F1 H2 Na3 [Immm]
functional: r²SCAN
mean electron effective mass: 0.53 m_e

Ba1 N2 Nb2 O4 Pb1 [I4mm]
functional: GGA-PBEsol
remark: doubtful
mean electron effective mass: 0.53 m_e

Lu1 O4 Ta1 [Cmc2₁]
functional: HSEsol
mean electron effective mass: 1.54 m_e

NaLiAgP [F-43m]
functional: r²SCAN
mean electron effective mass: 0.05 m_e

Au1 Cs5 O2 Se1 [P4/mmm]
functional: OFR2
mean electron effective mass: 0.99 m_e

Nb1 O4 Sc1 [C2/m]
functional: GGA-PBEsol
mean electron effective mass: 1.00 m_e

Al4 Bi1 P1 Sb2 [P4̄m2]
functional: r²SCAN
mean electron effective mass: 0.15 m_e

Sc4 Sn1 Te7 [P3̄m1]
functional: OFR2
mean electron effective mass: 0.75 m_e

Mg1 Se3 Sn2 Te1 Zn1 [Cm]
functional: HSE
mean electron effective mass: 0.21 m_e

B2 Ba1 Cd1 O6 Sr1 [Cm]
functional: BLYP
mean electron effective mass: 0.48 m_e

Al3 B2 P5 [R3m]
functional: DFT-LDA
mean electron effective mass: 0.35 m_e

Ga1 In1 S1 Se1 [Pm]
functional: r2SCAN+SOC
mean electron effective mass: 0.40 m_e

Cd4 O8 Si1 Sn1 [P2/m]
functional: LAK
mean electron effective mass: 0.22 m_e

Al8 As6 P1 Sb1 [R3m]
functional: r²SCAN
mean electron effective mass: 0.33 m_e

Ag1 K1 Te1 [P6̄m2]
functional: DFT-LDA
remark: doubtful: the gap is so narrow that the bands may be inverted
mean electron effective mass: 0.06 m_e

Rb2Sb2STe2Se [P1]
functional: r²SCAN
mean electron effective mass: 0.54 m_e